Simulation summary

When ZnSb2Te (R3m) is calculated with rev-vdW-DF2 (remark: without LO-TO splitting), the maximum zone-center phonon frequency (no LO-TO splitting) is 194 cm-1. When monoclinic Cu2 Hf1 Se5 Sr2 (C2/m) is calculated with PET-OMat-S (machine-learned potential) (remark: without LO-TO splitting), the maximum zone-center phonon frequency (no LO-TO splitting) is 200 cm-1. When BaCaGeS4 (P21/m) (-3% uniaxial strain along [100], other dimensions held) is calculated with HSE06 hybrid DFT, the theoretical bandgap is 3.56 eV. We ran GGA-PBEsol on Ta7Mo (I4/mmm) (remark: without LO-TO splitting) and found that its maximum zone-center phonon frequency (no LO-TO splitting) is 197 cm-1. We ran r2SCAN meta-GGA on orthorhombic B3 Ba2 N6 Na1 Sr2 (Fmmm) (on the lattice of NaSr2Pb2B3N6) and found that its CBM effective mass is 0.40 m₀. We ran HSE06 hybrid DFT on Ag2HgSiS4 (Pmn21) and found that its longest Si–X distance (X = first-shell neighbor) is 2.140 Å. We ran GGA-PBEsol on orthorhombic Co1 Ir1 Ni2 Si4 (Pmm2) and found that its formation enthalpy is -0.57 eV per atom. When tetragonal Au2 Co1 Sn1 (P4/mmm) is calculated with GGA-PBEsol, the lattice constant a is 3.515 Å, the c is 5.537 Å, the density ρ is 13.87 g/cm^3, the average nearest-neighbor distance ⟨dNN⟩ is 2.690 Å and the shortest interatomic distance involving Au is 2.611 Å. When monoclinic ordered Y₃Sc₀.₅Al₀.₅N₄ (P2/m) is calculated with MACE-MPA-0 (machine-learned potential), the bulk modulus B0 is 165 GPa. When InGa4P4Sb (R3m) is calculated with GGA-PBEsol, the formation enthalpy is -0.26 eV per atom. We ran GGA-PBEsol on tetragonal Ge1 Mn1 Zn1 (P4/nmm) (remark: not the ground state) and found that its theoretical bandgap is 0.00 eV. When trigonal Ag2 Bi4 Mg2 Sr3 (P-3m1) (+2.4% biaxial strain in the (0001) plane, other dimensions held) is calculated with r2SCAN meta-GGA, the total energy per atom referenced to zero strain is 12.23 meV/atom and the avg. in-plane stress (+ = tension) is 2.519 GPa. When GaBN2 (P-6m2) is calculated with HSE06 hybrid DFT, the theoretical bandgap is 2.52 eV. When PtRuCu2Al6 (P3m1) is calculated with GGA-PBEsol, the average volume per atom is 15.3 Å3/atom. When wurtzite cadmium telluride is calculated with r²SCAN+rVV10, the elastic stiffness constant C33 is 71.83 GPa, the elastic stiffness constant C44 is 10.97 GPa, the Hill-averaged Poisson ratio is 0.358, the longitudinal acoustic velocity (polycrystalline average) is 3.229 km/s, the shear sound speed (polycrystalline) is 1.517 km/s and the Debye temperature (elastic) is 155.7 K. In the lab, CdTe (cubic, F-43m) shows a Debye temperature of 162 K (300 K). In the lab, CdTe (zincblende, F-43m) shows a Poisson's ratio of 0.41, a longitudinal speed of sound of 3.4 km/s (300 K) and a transverse speed of sound of 1.7 km/s (300 K). We ran r2SCAN meta-GGA on tetragonal O1 S2 Sc2 (P4/nmm) (+3.6% biaxial strain in the (001) plane) and found that its average volume per atom is 18.1 Å3/atom.